DFT results

clean CoSi<sub>2</sub>(111) with the surface stacking sequence Si/Co/Si, surface Co atom (bonded to 7 Si, and to Si of the adsorbate; 0.5 Å below the adsorbate-free surface's top heavy atom) beside reacted SiH3(NMe2) (split into C2H8NSi (on Co and Si) and H (on Co and Si)), adsorbed at a surface density of 0.91 × 10¹⁴ per cm² / r2SCAN ΔSCF on r2SCAN+rVV10 geometries (remark: its lab check passed, but had no case like this; other products may be lower) / Co 2p3/2 BE shift from the substrate signal 0.23 eV / initial-state contribution to the substrate-referenced cobalt 2p3/2 binding-energy shift 0.27 eV / final-state term of ΔE<sub>B</sub>(Co 2p3/2) relative to the substrate peak -0.04 eV